Simulation summary

## tetragonal Mg4Y [I4/m, no. 87]
r²SCAN results
yttrium 4d density of states at the Fermi energy per eV per yttrium atom: 1.51

## Y4NiPt3 [Pm]
r²SCAN results
spectral width of the hyperbolic regime: 0.00 eV
mean imaginary part of the interband dielectric function from 800 to 2500 nm: 33

## tetragonal Hf2Ir3Y [P4/mmm, no. 123]
r²SCAN results
color coordinate L*: 75
CIE a*: 4
CIE b*: 8
CIE 1976 a,b chroma: 9

## triclinic C10H18Cl4CuN4 [P-1, no. 2]
r²SCAN+rVV10 results
volume magnetization μ0M: 0.030 T